Simulation summary

amorphous Ga2O3, Ga atom (bonded to 4 O; to 5 O without the defect; 3.56 Å from the defect) at interstitial H (charge -1; as a hydroxyl; nearest metals Ga at 2.4 Å, Ga at 2.4 Å, Ga at 2.9 Å, Ga at 3.3 Å and Ga at 3.4 Å) / HSE06 on r2SCAN geometries (remark: such values missed their lab check; a learned potential made the glass; metals trap two of the electrons; includes a lasting rearrangement of the glass) / ⁷¹Ga quadrupolar coupling constant C_Q 7.3 MHz
monoclinic HfO2(-111) with hydroxyl coverages of 2.3 OH/nm² (terminal) and 2.3 OH/nm² (bridging), reaction O-AlMe(OiPr)* + H2O → O-Al(OH)(OiPr)* + CH4 (co-reactant's ligand exchange; following O-H* + AlMe2(OiPr) → O-AlMe(OiPr)* + CH4; the grafted Al is bonded to one O and one OH of the surface), 1.31 nm² supercell / transition-state theory on HSE06-D3(BJ)//r2SCAN+rVV10 (remark: r2SCAN+rVV10 missed its lab check on barriers; a higher saddle may lie on the way; the barrier may be largely the molecule's release from another site) / log10 of the reaction rate per free site in s⁻¹ from the gas at 1 Torr and 300 °C -2.8 / log10 of the reaction rate per free site in s⁻¹ from the gas at 1 Torr and 400 °C -2.2 / log10 k_ads→TS (k in s⁻¹) at 100 °C -10.6 / log10 k_ads→TS (k in s⁻¹) at 200 °C -5.7 / log10 k_ads→TS (k in s⁻¹) at 300 °C -2.5 / log10 k_ads→TS (k in s⁻¹) at 400 °C -0.3